Calculated properties

| compound | symmetry | method | remark | energy of mixing from BaZnO2 and PbZnO2 in the P3121 structure [meV/atom] |
|---|---|---|---|---|
| BaPb2Zn3O6 | C2 | DFT (PBE) | doubtful: the cell and its end members may not have kept one structure | -6.766 |